Computed values

| crystal | system | method | remark | result |
|---|---|---|---|---|
| amorphous In2O3 (a-In2O3) | O atom (of a hydroxyl; neighbours In at 2.20 Å (which has 4 O), In at 2.50 Å (6 O), In at 2.52 Å (6 O); H at 0.993 Å; 0.99 Å from the defect) at interstitial H (charge -1; as a hydroxyl; nearest metals In at 2.3 Å, In at 2.6 Å, In at 2.7 Å, In at 2.8 Å and In at 3.0 Å) | r2SCAN meta-GGA | not checked against measurements; a learned potential made the glass; it may ionize in a larger cell; metals trap two of the electrons, and in HSE06 such forms are almost never as stable as charge +1; includes a lasting rearrangement of the glass; without the cell's charged background, about 0.2 eV higher per unit of positive charge; with the core hole its sign may differ | O 1s binding energy shift without final-state effects, relative to the O average in the defect-free film 0.52 eV; initial-state O 1s core-level shift (CLS) from the same atom's binding energy in the pristine structure 0.47 eV |
| InGaZnO4 (amorphous, low density, 5.24 g/cm³) | O atom (bonded to 1 In and 1 Ga; to 2 In and 1 Ga without the defect; 1.59 Å from the defect) at interstitial H (charge -1; as a hydroxyl; nearest metals Zn at 2.4 Å, Zn at 2.4 Å, Ga at 2.6 Å, In at 2.9 Å and In at 3.5 Å) | r2SCAN meta-GGA | not checked against measurements; a learned potential made the glass; it may ionize in a larger cell; metals trap two of the electrons, and in HSE06 such forms are almost never as stable as charge +1; without the cell's charged background, about 0.2 eV higher per unit of positive charge; with the core hole its sign may differ | O 1s binding energy shift without final-state effects, relative to the O average in the defect-free film -0.94 eV; initial-state O 1s core-level shift (CLS) from the same atom's binding energy in the pristine structure -0.81 eV |
| amorphous InZnO_x (In/Zn = 1/1) | O atom (bonded to 3 In and 1 Zn; 3.67 Å from the defect) at an O vacancy (charge +2; the missing O was bonded to 4 In; nearest metals In at 2.1 Å, In at 2.3 Å, In at 2.6 Å, In at 2.7 Å and Zn at 3.0 Å) | r2SCAN meta-GGA | not checked against measurements; a learned potential made the glass; includes a lasting rearrangement of the glass; without the cell's charged background, about 0.2 eV higher per unit of positive charge; with the core hole its sign may differ | O 1s binding energy shift without final-state effects, relative to the O average in the defect-free film -0.01 eV; initial-state O 1s core-level shift (CLS) from the same atom's binding energy in the pristine structure -0.14 eV |
| a-InGaZnO (In:Ga:Zn = 2:3:1) | O atom (bonded to 1 In, 1 Ga and 2 Zn; 3.98 Å from the defect) at an O vacancy holding one H (charge -1; as H on metal; the missing O was bonded to 1 In and 2 Ga; nearest metals Ga at 2.0 Å, In at 2.1 Å, Ga at 2.2 Å, Ga at 2.6 Å and Ga at 3.4 Å) | r2SCAN meta-GGA | not checked against measurements; a learned potential made the glass; it may ionize in a larger cell; metals trap two of the electrons, and in HSE06 such forms are almost never as stable as charge +1; without the cell's charged background, about 0.2 eV higher per unit of positive charge; with the core hole its sign may differ | O 1s binding energy shift without final-state effects, relative to the O average in the defect-free film 0.20 eV; initial-state O 1s core-level shift (CLS) from the same atom's binding energy in the pristine structure 0.01 eV |
| amorphous In-Ga oxide (In:Ga = 1:2) | O atom (bonded to 2 In and 1 Ga; to 3 In and 1 Ga without the defect; 2.10 Å from the defect) at interstitial H (charge -1; as a hydroxyl; nearest metals Ga at 2.4 Å, In at 2.5 Å, In at 2.8 Å, Ga at 2.9 Å and Ga at 3.0 Å) | r2SCAN meta-GGA | not checked against measurements; a learned potential made the glass; it may ionize in a larger cell; metals trap two of the electrons, and in HSE06 such forms are almost never as stable as charge +1; without the cell's charged background, about 0.2 eV higher per unit of positive charge; with the core hole its sign may differ | O 1s binding energy shift without final-state effects, relative to the O average in the defect-free film -0.62 eV; initial-state O 1s core-level shift (CLS) from the same atom's binding energy in the pristine structure -0.71 eV |
| amorphous Ga2O3 (a-Ga2O3) | O atom (bonded to 3 Ga; 3.36 Å from the defect) at interstitial H (charge +1; as a hydroxyl; nearest metals Ga at 2.3 Å, Ga at 2.4 Å, Ga at 2.5 Å, Ga at 2.7 Å and Ga at 3.1 Å) | r2SCAN meta-GGA | not checked against measurements; a learned potential made the glass; without the cell's charged background, about 0.2 eV higher per unit of positive charge; with the core hole its sign may differ | O 1s binding energy shift without final-state effects, relative to the O average in the defect-free film -0.27 eV; initial-state O 1s core-level shift (CLS) from the same atom's binding energy in the pristine structure 0.33 eV |
| amorphous In-Ga-Zn oxide (In:Ga:Zn = 1:2:1) | O atom (bonded to 3 Ga; 2.95 Å from the defect) at an O vacancy (charge +2; the missing O was bonded to 2 Ga and 1 Zn; nearest metals Zn at 2.1 Å, Ga at 2.7 Å, Ga at 2.9 Å, Ga at 3.3 Å and Ga at 3.3 Å) | r2SCAN meta-GGA | not checked against measurements; a learned potential made the glass; includes a lasting rearrangement of the glass; without the cell's charged background, about 0.2 eV higher per unit of positive charge; with the core hole its sign may differ | O 1s binding energy shift without final-state effects, relative to the O average in the defect-free film 0.78 eV; initial-state O 1s core-level shift (CLS) from the same atom's binding energy in the pristine structure -0.05 eV |
| a-InGaZnO (In:Ga:Zn = 1:3:2) | O atom (bonded to 2 In, 1 Ga and 1 Zn; 3.68 Å from the defect) at interstitial H (charge +1; as a hydroxyl; nearest metals Zn at 2.5 Å, In at 2.5 Å, Ga at 2.5 Å, Zn at 2.6 Å and In at 2.7 Å) | r2SCAN meta-GGA | not checked against measurements; a learned potential made the glass; without the cell's charged background, about 0.2 eV higher per unit of positive charge; with the core hole its sign may differ | O 1s binding energy shift without final-state effects, relative to the O average in the defect-free film 0.51 eV; initial-state O 1s core-level shift (CLS) from the same atom's binding energy in the pristine structure 0.03 eV |
| amorphous GaZnO_x (Ga/Zn = 1/1) | O atom (bonded to 1 Ga and 3 Zn; 3.24 Å from the defect) at an O vacancy holding one H (charge +1; as H on metal; the missing O was bonded to 2 Ga and 2 Zn; nearest metals Zn at 1.8 Å, Zn at 2.0 Å, Ga at 2.5 Å, Zn at 3.0 Å and Ga at 3.0 Å) | r2SCAN meta-GGA | not checked against measurements; a learned potential made the glass; without the cell's charged background, about 0.2 eV higher per unit of positive charge; with the core hole its sign may differ | O 1s binding energy shift without final-state effects, relative to the O average in the defect-free film 0.26 eV; initial-state O 1s core-level shift (CLS) from the same atom's binding energy in the pristine structure -0.01 eV |
| a-InGaZnO (In:Ga:Zn = 1:1:2) | O atom (bonded to 1 In, 1 Ga and 2 Zn; 2.84 Å from the defect) at interstitial H (charge -1; as H on metal; nearest metals Zn at 1.7 Å, In at 1.9 Å, Zn at 2.3 Å, Zn at 2.9 Å and Ga at 3.1 Å) | r2SCAN meta-GGA | not checked against measurements; a learned potential made the glass; usually not the lowest form at this charge; includes a lasting rearrangement of the glass; without the cell's charged background, about 0.2 eV higher per unit of positive charge; with the core hole its sign may differ | O 1s binding energy shift without final-state effects, relative to the O average in the defect-free film 0.04 eV; initial-state O 1s core-level shift (CLS) from the same atom's binding energy in the pristine structure -0.12 eV |
| amorphous In-Ga-Zn oxide (In:Ga:Zn = 2:2:1) | O atom (bonded to 4 In; 2.82 Å from the defect) at interstitial H (charge -1; as H on metal; nearest metals Zn at 1.6 Å, In at 2.0 Å, In at 3.3 Å, Ga at 3.4 Å and In at 3.6 Å) | r2SCAN meta-GGA | not checked against measurements; a learned potential made the glass; usually not the lowest form at this charge; includes a lasting rearrangement of the glass; without the cell's charged background, about 0.2 eV higher per unit of positive charge; with the core hole its sign may differ | O 1s binding energy shift without final-state effects, relative to the O average in the defect-free film 0.23 eV; initial-state O 1s core-level shift (CLS) from the same atom's binding energy in the pristine structure -0.06 eV |
| a-InGaZnO (In:Ga:Zn = 5:1:3) | O atom (bonded to 2 In and 2 Zn; 3.77 Å from the defect) at an O vacancy holding one H (charge +1; as H on metal; the missing O was bonded to 1 Ga and 2 Zn; nearest metals Ga at 1.9 Å, Zn at 2.0 Å, Zn at 2.3 Å, In at 3.0 Å and Ga at 3.4 Å) | r2SCAN meta-GGA | not checked against measurements; a learned potential made the glass; without the cell's charged background, about 0.2 eV higher per unit of positive charge; with the core hole its sign may differ | O 1s binding energy shift without final-state effects, relative to the O average in the defect-free film 0.47 eV; initial-state O 1s core-level shift (CLS) from the same atom's binding energy in the pristine structure 0.20 eV |
| a-InGaZnO (In:Ga:Zn = 10:1:1) | O atom (bonded to 3 In and 1 Zn; to 3 In without the defect; 2.09 Å from the defect) at an O vacancy holding two H (charge 0; as two H on metals; the missing O was bonded to 3 In and 1 Zn; nearest metals In at 2.1 Å, In at 2.2 Å, Zn at 2.3 Å, In at 3.1 Å and In at 3.2 Å) | r2SCAN meta-GGA | not checked against measurements; a learned potential made the glass; with the core hole its sign may differ | O 1s binding energy shift without final-state effects, relative to the O average in the defect-free film -0.06 eV; initial-state O 1s core-level shift (CLS) from the same atom's binding energy in the pristine structure 0.38 eV |
| a-InGaZnO (In:Ga:Zn = 1:3:6) | O atom (neighbours Zn at 1.86 Å (which has 4 O), Zn at 1.90 Å (4 O), Zn at 1.92 Å (4 O)), undefected host, quenched structure no. 1 | r2SCAN meta-GGA | not checked against measurements; a learned potential made the glass | O 1s binding energy shift without final-state effects, relative to the O average in the defect-free film -0.69 eV |
| a-InGaZnO (In:Ga:Zn = 2:1:1) | O atom (bonded to 4 In; 3.78 Å from the defect) at an O vacancy (charge +2; the missing O was bonded to 1 In and 2 Ga; nearest metals Ga at 2.3 Å, In at 2.5 Å, Ga at 2.6 Å, In at 3.1 Å and In at 3.6 Å) | r2SCAN meta-GGA | not checked against measurements; a learned potential made the glass; without the cell's charged background, about 0.2 eV higher per unit of positive charge; with the core hole its sign may differ | O 1s binding energy shift without final-state effects, relative to the O average in the defect-free film -0.19 eV; initial-state O 1s core-level shift (CLS) from the same atom's binding energy in the pristine structure -0.59 eV |
| amorphous Ga-Zn oxide (Ga:Zn = 1:2) | O atom (bonded to 2 Ga and 1 Zn; 2.88 Å from the defect) at interstitial H (charge -1; as a hydroxyl; nearest metals Zn at 2.4 Å, Ga at 2.5 Å, Zn at 2.5 Å, Zn at 2.5 Å and Ga at 3.0 Å) | r2SCAN meta-GGA | not checked against measurements; a learned potential made the glass; metals trap two of the electrons, and in HSE06 such forms are almost never as stable as charge +1; without the cell's charged background, about 0.2 eV higher per unit of positive charge; with the core hole its sign may differ | O 1s binding energy shift without final-state effects, relative to the O average in the defect-free film -0.16 eV; initial-state O 1s core-level shift (CLS) from the same atom's binding energy in the pristine structure -0.38 eV |